Cu1 Ge2 P3 in Imm2; HSE; calculated direct band gap: 0.60 eV [observed: Cu1 Ge2 P3 (E1, F-43m): optical gap 0.9 eV (powder, 300 K, diffuse reflection)]
Cu3 Gd2 Mn2 Ni5 in Cmcm; phonons alone in PBEsol, with the spins held in order, at 300 K; resistivity due to electron-phonon scattering at room temperature: 26.47 micro-ohm cm; electron mean free path due to electron-phonon scattering at room temperature: 11.0 nm
Al2 Cd1 Te4 in Pmm2; HSE; calculated E_g: 1.35 eV
In7 K1 S14 Tl6 in R-3, temperature: 600, bands: hse06, carriers: electrons, doping: 19; perturbation theory (r2SCAN); ε_∞ used in AMSET: 8.3
La7 Mo6 O30 Sc1 in R-3; r2SCAN+U; mean atomic volume: 13.1 A^3/atom
O12 Sr4 Ta3 V1 (201) surface in P4/mnc; r²SCAN; surface energy γ: 1.30 J m⁻²
Li11 Nb12 O36 in P1; r²SCAN; shear modulus μ: 66 GPa; Young's modulus: 164 GPa
Al8 Mg3 P14 Si3 in Pm; GGA-PBEsol; D_calc: 2.32 g/cm³; E_hull (compound itself excluded from the hull): 11 meV/atom
C3 Mo2 V2 in C2/m; r²SCAN; net magnetic moment μ: 0.00 μ_B/atom
Li1 O8 W3 in P-1; r²SCAN; net magnetic moment μ: 0.00 μ_B/atom
Mg1 O5 Sn2 in Cmc21, wavelength: 266, thickness: 1000, diameter: 30, bias: 2, gap: HSE06, bands: semilocal, shift: 0.6; a photodiode's simulation (drift-diffusion from r2SCAN and HSE06, with an input set by hand) (remark: with an input set by hand); photodiode cut-off frequency: 4.73 GHz; QE at 266 nm: 31 %; bandwidth-efficiency product (BEP): 1.48 GHz; J_sat: 1410.3 A/cm²
Ba4 Bi2 O12 Pb1 Sn1 in R3; r²SCAN; optical transmission window width above the lowest-energy plasmon: 0.35 eV; hyperbolic bandwidth: 0.00 eV; chroma √(a*² + b*²): 3; CIELAB lightness: 43; a*: 3; CIELAB b*: -1
Cu1 Li1 O2 in C2/m; r2SCAN+U+rVV10, harmonic; r²SCAN+U mean phonon frequency ⟨ω⟩: 378 cm⁻¹; highest r2SCAN+U phonon frequency: 726 cm⁻¹; zero-point energy (r2SCAN+U): 70.3 meV/atom; harmonic C_V per unit volume (298 K, r2SCAN+U+vdW): 3.41 MJ/(m³·K)
ordered Mg0.25Cd0.75Sb2 in C222; HSE; calculated E_g: 0.72 eV
ScW2C3 in P-6m2; GGA-PBEsol; formation energy from the elements: -0.35 eV per atom
As1 S1 Sc1 in P-3m1; r²SCAN; calculated E_g: 0.00 eV